Computed values

| compound | space group | case | method | remark | result |
|---|---|---|---|---|---|
| bare Mo(110) | - | I atom (in I3Ti; bonded to Ti, and to 3 Mo of the surface; one of 3 alike) of reacted TiI4 (split into I3Ti (on Mo) and I (on Mo)), coverage 0.89 per nm² | r²SCAN on r²SCAN+rVV10 geometries | other products may be lower | Bader charge of I (ground state) -0.53 e; Bader charge of I (with the core hole, counting its charge) -0.15 e; adsorbate's gain of Bader electrons with the core hole (which overstates the charge transfer) 0.72; range of the initial-state I 3d5/2 shifts over the like atoms (highest less lowest) 0.24 eV |
| formation of N(CH3)2* and SiI3* from SiI3N(CH3)2* on (10-11)-oriented hexagonal MoSi2 with a terminating Si layer | - | - | RPBE//rev-vdW-DF2 | not checked against measurements; the surface itself rearranges; an adsorbate has partly split | reaction energy (each species adsorbed separately) -0.44 eV |
| reaction ZrCp2Cl2* + AlCl3* → ZrCp2Cl* + AlCl4* on Al-terminated D023-ZrAl3(110) | - | - | RPBE//rev-vdW-DF2 | a lower minimum lies just before the saddle; only an estimate, as no saddle converged; further bonds break past the saddle | activation barrier from the separately adsorbed reactants 0.76 eV |
| the reaction SiH3CH3* → SiH2CH3* + H* on Ni/Si-terminated NiSi(111) precovered with 8.6 CO per nm² | - | 1.16 nm² cell | RPBE//rev-vdW-DF2 | not checked against measurements; the surface itself rearranges; the layer rearranges into a higher form than its reference, and a lower one may exist | reaction energy (each species adsorbed separately) -0.02 eV |
| HfH(cyclo[CCHCHCHCH])Cl adsorbed on Hf/N-terminated HfN(100) | - | - | r²SCAN+rVV10//rev-vdW-DF2 | the same calculation in rev-vdW-DF2 missed its lab check | formation energy (against Hf(s), CH4(g), HCl(g) and H2(g)) 1.07 eV |
| beta-Si3N4 | - | substitutional B impurity at the Si site neighboring a substitutional Al impurity at the Si site (B(Si)–Al(Si)), in its lowest form at each charge | r²SCAN | the pair may not be bound; not checked against measurements | relaxation volume (charge -2, Fermi level at the valence band top) -1.8 Å³; relaxation volume (charge -2, Fermi level at the conduction band bottom) -6.4 Å³; slope of the formation energy with tensile biaxial strain in the (001) plane (charge -2, Fermi level at the valence band top) 68 meV/%; slope of the formation energy with tensile strain under uniaxial stress along [100] (charge -2, Fermi level at the valence band top, minimum over orientations) -2 meV/%; slope of the formation energy with tensile strain under uniaxial stress along [100] (charge -2, Fermi level at the valence band top, maximum over orientations) 37 meV/% |
| Ti2CN | I41/amd | Na migration by the vacancy mechanism, an ordered alloy, on Ti's site, paired with a vacancy of Ti | PBEsol on r²SCAN geometries | the same calculation in r2SCAN missed its lab check | activation energy of diffusion at a fixed vacancy concentration 4.38 eV |
| layered hexagonal phase of ZnO containing lithium at 4.17% and yttrium at 4.17% of the cation sites, constrained to stay flat | - | stress-free, one quasi-random Zn44Li2Y2O48 cell | HSE06 on r²SCAN+rVV10 geometries | not checked against measurements | highest filled level relative to the wurtzite phase's (aligned at the anions) 0.00 eV; lowest empty level relative to the wurtzite phase's (aligned at the anions) 0.03 eV |
| pristine α-Al2O3(0001) | - | Nb atom (bonded to 5 Cl, and to 3 O of the surface) of intact adsorbed NbCl5, coverage 0.73 per nm² | HSE06 ΔSCF on r²SCAN+rVV10 geometries | not checked against measurements; at best metastable, as a reacted form is lower; less sure, as electrons probably drifted into a level that the hole pulls down; less sure for a transition metal in a compound | core-level Nb 3d5/2 binding-energy shift (relative to Nb bonded to 5 Cl in gaseous NbCl5) -1.52 eV |
| HfZrO4 | Pc | substitutional Mg impurity at the Hf site neighboring a substitutional F impurity at the O site (Mg(Hf)–F(O)), polar orthorhombic phase, Hf and Zr in alternate (001) planes, charge 0, spin 1/2, on the O site with 1 Hf and 2 Zr at a mean 2.11 Å, about C1 symmetry, nucleus: Zr with 7 O at 2.01 to 2.27 Å, 2.27 Å from the atom with the most spin | PBEsol on HSE06 geometries | this charge is never the stable one; the isotropic part lacks core polarization | axial ⁹¹Zr hyperfine coupling b (A∥ = a + 2b) 0.35 MHz |
| CF2/Si(111)-(2×2) adatom/rest-atom reconstruction (bare) | - | coverage 0.65 per nm², reacted: split into CF (on Si) and F (on Si), 1 C-F bond opened | HSE06-D3//r²SCAN+rVV10 | the same calculation in r2SCAN+rVV10 missed its lab check; other products may be lower | reactive adsorption energy from the gas (negative if exothermic) -3.80 eV |
| monoclinic HfO2 | - | interstitial Li neighboring a substitutional Mg impurity at the Hf site (Li(i)–Mg(Hf)), charge 0, spin 1/2, about C1 symmetry, nucleus: O with 1 Li at 2.01 Å, 2 Hf at 2.03 to 2.13 Å and 1 Mg at 2.07 Å, 2.68 Å from the atom with the most spin | DD-PBE0 on HSE06 geometries | this charge is never the stable one | isotropic ¹⁷O hyperfine coupling a -7.63 MHz; axial ¹⁷O hyperfine coupling b (A∥ = a + 2b) -6.93 MHz; net spin on the atom (in its Voronoi cell) 0.040 electrons |
| diamond (C) | - | lattice vacancy neighboring a lattice vacancy (V(C)–V(C)), net spin 1 μB at charge -1 and 0 μB at charge -2 | HISS | the spin is unsure; may be a broken-symmetry spin state; such values missed their lab check | emission width at 0 K (electron capture at charge -1) 0.21 eV; emission width at 0 K (hole capture at charge -2) 0.23 eV |
| the gas-phase ligand exchange NbBr5 + SiH(CH3)3 → NbHBr4 + SiBr(CH3)3 | - | - | PW6B95-D3(BJ)//ωB97X-D3(BJ) | not checked against measurements | activation enthalpy at 298 K (from separated reactants, singlet path) 30.9 kJ/mol |
| amorphous indium gallium zinc oxide with an atomic ratio of In:Ga:Zn = 3:2:1 | - | O atom (bonded to 2 In and 1 Zn at 1.88 to 2.06 Å), defect-free, quenched sample 7 | HSE06 on r²SCAN geometries | such values missed their lab check; a learned potential made the glass | quadrupole coupling C_Q of ¹⁷O 4.73 MHz |
| TiSi2 | P6_222 | mode I cleavage on (01-12), C40 structure, cut between atomic planes 0.44 Å apart, with 1 Si per cell outermost on one side and 2 Si per cell on the other | r²SCAN+rVV10 on r²SCAN geometries | not checked against measurements; r2SCAN probably overstates the clean faces' magnetism | relaxed work of separation (both faces together, in the 1×1 cell) 4.46 J/m²; rigid work of separation (both faces together, unrelaxed) 5.07 J/m²; peak traction (in rigid separation, estimated at r2SCAN's peak opening) 32.0 GPa |